compound, symmetry, system, method, result, observed
IrLuNi, Imma, -, DFT (r2SCAN), volumetric mass density 14.93 g/cm³; decomposition energy (negative if stable) -13 meV per atom; cohesive energy 6.10 eV/atom; electronic DOS g(E_F) 0.89 per eV per atom, -
α-GeMn₂O₄, -, -, r²SCAN+U, volumetric mass density 4.78 g/cm³; decomposition energy (negative if stable) -23 meV per atom, "density = 4.79 g/cm³ (α, olivine type, X-ray density)"
Ag₂Pd₅Sn, I4/mmm, -, DFT (r2SCAN), volumetric mass density 11.23 g/cm³; decomposition energy (negative if stable) -9 meV per atom; cohesive energy 3.98 eV/atom; electronic DOS g(E_F) 0.16 per eV per atom, -
CaF2, Fm-3m, -, DFT (r2SCAN), volumetric mass density 3.22 g/cm³; decomposition energy (negative if stable) -1359 meV per atom; cohesive energy 5.53 eV/atom, "density = 3.2 g/cm³ (fluorite, colorless), cohesive energy = 372.6 kcal/mol, or 5.386 eV per atom"
CsS₂Sc, P6₃/mmc, -, DFT (r2SCAN), volumetric mass density 3.88 g/cm³; decomposition energy (negative if stable) -10 meV per atom; cohesive energy 4.61 eV/atom, -
GeMnPu, Pmn2₁, -, DFT (r2SCAN), volumetric mass density 10.22 g/cm³; decomposition energy (negative if stable) -40 meV per atom; cohesive energy 4.00 eV/atom; electronic DOS g(E_F) 0.55 per eV per atom, -
AlGeO3, P-31m, -, DFT (r2SCAN), volumetric mass density 4.21 g/cm³; decomposition energy (negative if stable) 19 meV per atom; cohesive energy 5.66 eV/atom, -
AsGd₂I₂, P3̄m1, -, r²SCAN+rVV10, volumetric mass density 6.61 g/cm³; decomposition energy (negative if stable) -66 meV per atom; cohesive energy 4.60 eV/atom; electronic DOS g(E_F) 0.33 per eV per atom, -
Ba₂Bi₂SSr₂, I4/mmm, -, r²SCAN+rVV10, volumetric mass density 5.37 g/cm³; decomposition energy (negative if stable) 16 meV per atom; cohesive energy 3.87 eV/atom, -
Gd₅Pd₂Sb, I4/mcm, -, DFT (r2SCAN), volumetric mass density 8.78 g/cm³; decomposition energy (negative if stable) 30 meV per atom; cohesive energy 4.63 eV/atom; electronic DOS g(E_F) 0.96 per eV per atom, -
beta-Si₂U, P6/mmm, NSP calculation, DFT (r2SCAN), volumetric mass density 9.33 g/cm³; cohesive energy 5.19 eV/atom; electronic DOS g(E_F) 2.01 per eV per atom, "Si2U (β, C32 type, P6/mmm): density = 9.3 g/cm³ (from lattice constants)"
AgAu₃Pd₄, I4/mmm, -, DFT (r2SCAN), volumetric mass density 14.48 g/cm³; cohesive energy 3.79 eV/atom; electronic DOS g(E_F) 0.468 per eV per atom, -
C₂Pa, I4/mmm, -, r²SCAN+rVV10, volumetric mass density 10.67 g/cm³; decomposition energy (negative if stable) 13 meV per atom; cohesive energy 7.82 eV/atom; electronic DOS g(E_F) 0.78 per eV per atom, -
Ag₃O₄V, C2/c, -, DFT (r2SCAN), volumetric mass density 6.30 g/cm³; decomposition energy (negative if stable) -49 meV per atom; cohesive energy 4.34 eV/atom, -
IrMn₃Ta₂, R3̄m, -, DFT (r2SCAN), volumetric mass density 13.48 g/cm³; decomposition energy (negative if stable) 31 meV per atom; cohesive energy 5.72 eV/atom; electronic DOS g(E_F) 0.83 per eV per atom, -
AlNaTe₂, I4̄2d, -, r²SCAN+rVV10, volumetric mass density 3.84 g/cm³; decomposition energy (negative if stable) 8 meV per atom; cohesive energy 3.27 eV/atom, -